Calculated properties

InGaZnO4 (space group R3m) doped with 3.1×10²¹ cm⁻³ Y on 25% of the Zn sites, Ga/Zn layer-ordered crystal, periodic neutral dopants, pristine r2SCAN cell, no SOC; r2SCAN meta-GGA (remark: not checked against measurements; the valence band edge is ill-defined); shift caused by doping in the lowest of the levels split from the top of the valence band -1.007 eV; weight of the lowest split VBM level in the spectral function 8 %; doping-induced shift of the second-lowest sublevel of the split valence band edge -0.882 eV; spectral weight w of the second-lowest-lying state split from the VB edge 22 %; shift on doping of the third-lowest level into which the valence band edge splits -0.474 eV; spectral weight of the third-lowest level into which the valence band edge splits 43 %
bulk InP (F-43m) in which 1.56% of the phosphorus sites are occupied by germanium (impurity density 3.1×10²⁰ cm⁻³), periodic doping, neutral charge state, lattice vectors held at pristine r2SCAN+rVV10 values, SOC off; TASK on r2SCAN geometries (remark: not checked against measurements; its carriers are neither clearly free nor bound; the valence band edge is ill-defined); shift caused by doping in the lowest of the levels split from the top of the valence band -0.248 eV; weight of the lowest split VBM level in the spectral function 25 %; doping-induced shift of the second-lowest sublevel of the split valence band edge 0.148 eV; spectral weight w of the second-lowest-lying state split from the VB edge 74 %
InP (F-43m) at 6.25% Si occupancy of the P site (1.2×10²¹ Si atoms per cm³), periodic doping, neutral charge state, lattice vectors held at pristine r2SCAN+rVV10 values, SOC off; TASK on r2SCAN geometries (remark: not checked against measurements); shift caused by doping in the lowest of the levels split from the top of the valence band -0.663 eV; weight of the lowest split VBM level in the spectral function 11 %; doping-induced shift of the second-lowest sublevel of the split valence band edge 0.255 eV; spectral weight w of the second-lowest-lying state split from the VB edge 88 %
3C-SiC (space group F-43m) doped with 3.0×10²¹ cm⁻³ As occupying 6.25% of the C sites, neutral dopants in a periodic supercell, undoped r2SCAN lattice parameters, without SOC; HSE06 on r2SCAN geometries (remark: not checked against measurements); shift caused by doping in the lowest of the levels split from the top of the valence band -0.968 eV; weight of the lowest split VBM level in the spectral function 14 %; doping-induced shift of the second-lowest sublevel of the split valence band edge 0.150 eV; spectral weight w of the second-lowest-lying state split from the VB edge 83 %
2H-MoSe2 (P63/mmc) with 6.25% of the Se atoms replaced by As (2.0×10²¹ cm⁻³), layered bulk, periodic dopants (q = 0), undoped r2SCAN+rVV10 cell, w/o SOC; r2SCAN on r2SCAN+rVV10 geometries (remark: not checked against measurements); shift caused by doping in the lowest of the levels split from the top of the valence band -0.501 eV; weight of the lowest split VBM level in the spectral function 17 %; doping-induced shift of the second-lowest sublevel of the split valence band edge 0.270 eV; spectral weight w of the second-lowest-lying state split from the VB edge 80 %
InGaZnO4 (space group R3m) doped with 1.4×10²¹ cm⁻³ Se on 2.78% of the O sites, crystal with Ga and Zn in separate layers, periodic array of neutral dopants, site beside 1 Ga and 3 Zn, at the undoped r2SCAN lattice, site symmetry m, no spin-orbit coupling; HSE06 on r2SCAN geometries (remark: not checked against measurements; another form is close in energy, and other methods may prefer it; the valence band edge is ill-defined); shift caused by doping in the lowest of the levels split from the top of the valence band -0.210 eV; weight of the lowest split VBM level in the spectral function 50 %; doping-induced shift of the second-lowest sublevel of the split valence band edge 0.794 eV; spectral weight w of the second-lowest-lying state split from the VB edge 27 %
ZnO (hexagonal, P63mc) with 6.25% Sc occupancy on the Zn site (2.6×10²¹ cm⁻³), neutral dopants in a periodic supercell, undoped r2SCAN lattice parameters, without SOC; HSE06 on r2SCAN geometries (remark: not checked against measurements); shift caused by doping in the lowest of the levels split from the top of the valence band -0.622 eV; weight of the lowest split VBM level in the spectral function 8 %; doping-induced shift of the second-lowest sublevel of the split valence band edge -0.033 eV; spectral weight w of the second-lowest-lying state split from the VB edge 76 %
C2/m β-Ga2O3 with 2.78% Br-for-O substitution (1.6×10²¹ dopants per cm³), periodic array of neutral dopants, site beside 3 Ga (1 of them tetrahedral), at the undoped r2SCAN lattice, no spin-orbit coupling; TASK on r2SCAN geometries (remark: not checked against measurements; forms that distort the whole host were lower); shift caused by doping in the lowest of the levels split from the top of the valence band -0.267 eV; weight of the lowest split VBM level in the spectral function 17 %; doping-induced shift of the second-lowest sublevel of the split valence band edge -0.013 eV; spectral weight w of the second-lowest-lying state split from the VB edge 9 %; shift on doping of the third-lowest level into which the valence band edge splits 0.124 eV; spectral weight of the third-lowest level into which the valence band edge splits 65 %
3C-SiC (F-43m) with Sn on 1.56% of the C sites (7.6×10²⁰ cm⁻³), periodic array of neutral dopants, at the undoped r2SCAN lattice, no spin-orbit coupling; LAK on r2SCAN geometries (remark: not checked against measurements); shift caused by doping in the lowest of the levels split from the top of the valence band -0.132 eV; weight of the lowest split VBM level in the spectral function 83 %; doping-induced shift of the second-lowest sublevel of the split valence band edge 1.096 eV; spectral weight w of the second-lowest-lying state split from the VB edge 13 %
2H-MoSe2 (P63/mmc) substitutionally doped with phosphorus to 5.0×10²⁰ cm⁻³ (1.56% of the selenium sites), layered bulk, periodic dopants (q = 0), undoped r2SCAN+rVV10 cell, w/o SOC; r2SCAN on r2SCAN+rVV10 geometries (remark: not checked against measurements); shift caused by doping in the lowest of the levels split from the top of the valence band -0.505 eV; weight of the lowest split VBM level in the spectral function 9 %; doping-induced shift of the second-lowest sublevel of the split valence band edge 0.088 eV; spectral weight w of the second-lowest-lying state split from the VB edge 91 %
Si:Tl (Fd-3m, [Tl] = 7.7×10²⁰ cm⁻³, 1.56% of Si sites), neutral dopants in a periodic supercell, undoped r2SCAN lattice parameters, without SOC; r2SCAN meta-GGA (remark: not checked against measurements); shift caused by doping in the lowest of the levels split from the top of the valence band -0.606 eV; weight of the lowest split VBM level in the spectral function 19 %; doping-induced shift of the second-lowest sublevel of the split valence band edge 0.237 eV; spectral weight w of the second-lowest-lying state split from the VB edge 78 %
3C-SiC (space group F-43m) doped with 1.8×10²¹ cm⁻³ N occupying 3.7% of the Si sites, periodic dopant array, charge state q = 0, cell fixed to the undoped r2SCAN lattice, local symmetry 3m, no SOC; r2SCAN meta-GGA (remark: not checked against measurements; the valence band edge is ill-defined); energy of the lowest majority-spin VBM-derived level relative to the undoped VBM -0.027 eV; spectral weight of the lowest level of the split valence band edge (majority spin) 64 %; shift due to doping of the second-lowest majority-spin level arising from the splitting of the valence band maximum (VBM) 0.190 eV; spectral weight of the 2nd-lowest sublevel of the split VB edge for majority spin 18 %; shift on doping of the third-lowest level into which the valence band edge splits (majority spin) 0.599 eV; spectral weight of the third-lowest level into which the valence band edge splits (majority spin) 9 %
3C-SiC (space group F-43m) doped with 1.5×10²¹ cm⁻³ Sb occupying 3.12% of the C sites, neutral dopants in a periodic supercell, undoped r2SCAN lattice parameters, without SOC; r2SCAN meta-GGA (remark: not checked against measurements); shift caused by doping in the lowest of the levels split from the top of the valence band -0.477 eV; weight of the lowest split VBM level in the spectral function 43 %; doping-induced shift of the second-lowest sublevel of the split valence band edge 0.402 eV; spectral weight w of the second-lowest-lying state split from the VB edge 54 %
In2O3 (Ia-3) with Cl on 4.17% of the O sites (1.9×10²¹ cm⁻³), periodic array of neutral dopants, at the undoped r2SCAN lattice, no spin-orbit coupling; HSE06 on r2SCAN geometries (remark: not checked against measurements); shift caused by doping in the lowest of the levels split from the top of the valence band -0.104 eV; weight of the lowest split VBM level in the spectral function 15 %; doping-induced shift of the second-lowest sublevel of the split valence band edge -0.046 eV; spectral weight w of the second-lowest-lying state split from the VB edge 76 %
F-43m 3C-SiC with 0.926% Sn occupancy of the C site (4.5×10²⁰ cm⁻³), neutral dopants in a periodic supercell, undoped r2SCAN lattice parameters, without SOC; r2SCAN meta-GGA (remark: not checked against measurements); shift caused by doping in the lowest of the levels split from the top of the valence band -0.082 eV; weight of the lowest split VBM level in the spectral function 84 %; doping-induced shift of the second-lowest sublevel of the split valence band edge 0.744 eV; spectral weight w of the second-lowest-lying state split from the VB edge 12 %
4H-SiC (P63mc) with a substitutional Te concentration of 1.3×10²¹/cm³ (2.78% of C lattice sites), periodic array of neutral dopants, site beside 4 Si (hexagonal), at the undoped r2SCAN lattice, site symmetry m, no spin-orbit coupling; TASK on r2SCAN geometries (remark: not checked against measurements; another form is close in energy, and other methods may prefer it; the valence band edge is ill-defined); shift caused by doping in the lowest of the levels split from the top of the valence band -0.402 eV; weight of the lowest split VBM level in the spectral function 14 %; doping-induced shift of the second-lowest sublevel of the split valence band edge -0.315 eV; spectral weight w of the second-lowest-lying state split from the VB edge 27 %; shift on doping of the third-lowest level into which the valence band edge splits 0.210 eV; spectral weight of the third-lowest level into which the valence band edge splits 34 %
2H-WSe2 (P63/mmc) with 6.25% of the Se atoms replaced by N (2.0×10²¹ cm⁻³), layered bulk, periodic dopants (q = 0), undoped r2SCAN+rVV10 cell, w/o SOC; TASK on r2SCAN+rVV10 geometries (remark: not checked against measurements; its carriers are neither clearly free nor bound; the valence band edge is ill-defined); shift caused by doping in the lowest of the levels split from the top of the valence band -0.391 eV; weight of the lowest split VBM level in the spectral function 52 %; doping-induced shift of the second-lowest sublevel of the split valence band edge 1.136 eV; spectral weight w of the second-lowest-lying state split from the VB edge 36 %
bulk InP (F-43m) in which 1.56% of the phosphorus sites are occupied by silicon (impurity density 3.1×10²⁰ cm⁻³), periodic doping, neutral charge state, lattice vectors held at pristine r2SCAN+rVV10 values, SOC off; LAK on r2SCAN geometries (remark: not checked against measurements); shift caused by doping in the lowest of the levels split from the top of the valence band -0.246 eV; weight of the lowest split VBM level in the spectral function 20 %; doping-induced shift of the second-lowest sublevel of the split valence band edge 0.115 eV; spectral weight w of the second-lowest-lying state split from the VB edge 79 %
β-Ga2O3 (C2/m) with Tl on 8.33% of the Ga sites (3.2×10²¹ cm⁻³), periodic array of neutral dopants, site beside 6 O, at the undoped r2SCAN lattice, site symmetry m, no spin-orbit coupling; r2SCAN meta-GGA (remark: not checked against measurements); shift caused by doping in the lowest of the levels split from the top of the valence band -0.291 eV; weight of the lowest split VBM level in the spectral function 11 %; doping-induced shift of the second-lowest sublevel of the split valence band edge -0.007 eV; spectral weight w of the second-lowest-lying state split from the VB edge 77 %
4H-SiC (P63mc) with a substitutional Ga concentration of 1.3×10²¹/cm³ (2.78% of C lattice sites), neutral impurity under periodic boundary conditions, hexagonal-layer site surrounded by 4 Si, site-symmetry group 3m, cell held at the undoped r2SCAN lattice, without spin-orbit coupling; r2SCAN meta-GGA (remark: not checked against measurements; another form is close in energy, and other methods may prefer it; the valence band edge is ill-defined); energy of the lowest majority-spin VBM-derived level relative to the undoped VBM -0.191 eV; spectral weight of the lowest level of the split valence band edge (majority spin) 75 %; shift due to doping of the second-lowest majority-spin level arising from the splitting of the valence band maximum (VBM) 1.280 eV; spectral weight of the 2nd-lowest sublevel of the split VB edge for majority spin 19 %
2H-WS2 (P63/mmc) with 6.25% of the S atoms replaced by P (2.3×10²¹ cm⁻³), layered bulk, periodic dopants (q = 0), undoped r2SCAN+rVV10 cell, w/o SOC; LAK on r2SCAN+rVV10 geometries (remark: not checked against measurements); shift caused by doping in the lowest of the levels split from the top of the valence band -0.874 eV; weight of the lowest split VBM level in the spectral function 11 %; doping-induced shift of the second-lowest sublevel of the split valence band edge 0.289 eV; spectral weight w of the second-lowest-lying state split from the VB edge 88 %
SnO2 (P42/mnm) doped on the Sn site at an atomic ratio Si/(Si+Sn) of 6.25% (1.7×10²¹ cm⁻³), neutral dopants in a periodic supercell, undoped r2SCAN lattice parameters, without SOC; LAK on r2SCAN geometries (remark: not checked against measurements); shift caused by doping in the lowest of the levels split from the top of the valence band -0.331 eV; weight of the lowest split VBM level in the spectral function 9 %; doping-induced shift of the second-lowest sublevel of the split valence band edge 0.201 eV; spectral weight w of the second-lowest-lying state split from the VB edge 87 %
3C-SiC (space group F-43m) doped with 1.8×10²¹ cm⁻³ Bi occupying 3.7% of the C sites, neutral dopants in a periodic supercell, undoped r2SCAN lattice parameters, without SOC; TASK on r2SCAN geometries (remark: not checked against measurements; the valence band edge is ill-defined); shift caused by doping in the lowest of the levels split from the top of the valence band -0.327 eV; weight of the lowest split VBM level in the spectral function 66 %; doping-induced shift of the second-lowest sublevel of the split valence band edge 1.065 eV; spectral weight w of the second-lowest-lying state split from the VB edge 28 %
ZnO (hexagonal, P63mc) with 2.78% S occupancy on the O site (1.2×10²¹ cm⁻³), neutral dopants in a periodic supercell, undoped r2SCAN lattice parameters, without SOC; r2SCAN meta-GGA (remark: not checked against measurements); shift caused by doping in the lowest of the levels split from the top of the valence band -0.225 eV; weight of the lowest split VBM level in the spectral function 14 %; doping-induced shift of the second-lowest sublevel of the split valence band edge 0.100 eV; spectral weight w of the second-lowest-lying state split from the VB edge 80 %
ZnO (P63mc) with Ga on 1.39% of the Zn sites (5.9×10²⁰ cm⁻³), periodic array of neutral dopants, at the undoped r2SCAN lattice, no spin-orbit coupling; r2SCAN meta-GGA (remark: not checked against measurements); shift caused by doping in the lowest of the levels split from the top of the valence band -0.267 eV; weight of the lowest split VBM level in the spectral function 10 %; doping-induced shift of the second-lowest sublevel of the split valence band edge 0.007 eV; spectral weight w of the second-lowest-lying state split from the VB edge 86 %
2H-MoS2 (P63/mmc) with P on 6.25% of the S sites (2.3×10²¹ cm⁻³), bulk layered crystal, periodic array of neutral dopants, at the undoped r2SCAN+rVV10 lattice, no spin-orbit coupling; HSE06 on r2SCAN+rVV10 geometries (remark: not checked against measurements); shift caused by doping in the lowest of the levels split from the top of the valence band -0.683 eV; weight of the lowest split VBM level in the spectral function 17 %; doping-induced shift of the second-lowest sublevel of the split valence band edge 0.468 eV; spectral weight w of the second-lowest-lying state split from the VB edge 80 %
Ge:In (Fd-3m, [In] = 8.1×10²⁰ cm⁻³, 1.85% of Ge sites), periodic neutral impurities, r2SCAN lattice of the undoped host, spin-orbit coupling neglected, conduction band minimum taken at the L point; r2SCAN meta-GGA (remark: not checked against measurements); shift caused by doping in the lowest of the levels split from the top of the valence band -0.706 eV; weight of the lowest split VBM level in the spectral function 9 %; doping-induced shift of the second-lowest sublevel of the split valence band edge 0.174 eV; spectral weight w of the second-lowest-lying state split from the VB edge 89 %
SiGe (F-43m) at 6.25% Tl occupancy of the Si site (1.5×10²¹ Tl atoms per cm³), ordered alloy, periodic dopants in charge state q = 0, undoped lattice parameters from r2SCAN, w/o SOC; HSE06 on r2SCAN geometries (remark: not checked against measurements); shift caused by doping in the lowest of the levels split from the top of the valence band -0.924 eV; weight of the lowest split VBM level in the spectral function 15 %; doping-induced shift of the second-lowest sublevel of the split valence band edge 0.337 eV; spectral weight w of the second-lowest-lying state split from the VB edge 82 %
ZnO (hexagonal, P63mc) with 6.25% Hf occupancy on the Zn site (2.6×10²¹ cm⁻³), neutral dopants in a periodic supercell, undoped r2SCAN lattice parameters, without SOC; TASK on r2SCAN geometries (remark: not checked against measurements); shift caused by doping in the lowest of the levels split from the top of the valence band -0.638 eV; weight of the lowest split VBM level in the spectral function 10 %; doping-induced shift of the second-lowest sublevel of the split valence band edge 0.059 eV; spectral weight w of the second-lowest-lying state split from the VB edge 67 %
F-43m 3C-SiC with 1.56% Sb occupancy of the C site (7.6×10²⁰ cm⁻³), neutral dopants in a periodic supercell, undoped r2SCAN lattice parameters, without SOC; r2SCAN meta-GGA (remark: not checked against measurements; the valence band edge is ill-defined); shift caused by doping in the lowest of the levels split from the top of the valence band -0.188 eV; weight of the lowest split VBM level in the spectral function 57 %; doping-induced shift of the second-lowest sublevel of the split valence band edge 0.333 eV; spectral weight w of the second-lowest-lying state split from the VB edge 40 %
GaN (P63mc) with Se on 6.25% of the N sites (2.7×10²¹ cm⁻³), periodic array of neutral dopants, at the undoped r2SCAN lattice, no spin-orbit coupling; r2SCAN meta-GGA (remark: not checked against measurements; its carriers are neither clearly free nor bound); shift caused by doping in the lowest of the levels split from the top of the valence band -0.352 eV; weight of the lowest split VBM level in the spectral function 35 %; doping-induced shift of the second-lowest sublevel of the split valence band edge 0.249 eV; spectral weight w of the second-lowest-lying state split from the VB edge 59 %
InGaZnO4 (space group R3m) doped with 3.1×10²¹ cm⁻³ W on 25% of the Zn sites, periodically doped crystal, Ga and Zn segregated by layer, neutral dopants in a Cs configuration, cell held at the pristine r2SCAN size and shape, no spin-orbit interaction; HSE06 on r2SCAN geometries (remark: not checked against measurements; another form is close in energy, and other methods may prefer it; the valence band edge is ill-defined); energy of the lowest majority-spin VBM-derived level relative to the undoped VBM -1.104 eV; spectral weight of the lowest level of the split valence band edge (majority spin) 9 %; shift due to doping of the second-lowest majority-spin level arising from the splitting of the valence band maximum (VBM) -0.979 eV; spectral weight of the 2nd-lowest sublevel of the split VB edge for majority spin 13 %; shift on doping of the third-lowest level into which the valence band edge splits (majority spin) -0.804 eV; spectral weight of the third-lowest level into which the valence band edge splits (majority spin) 8 %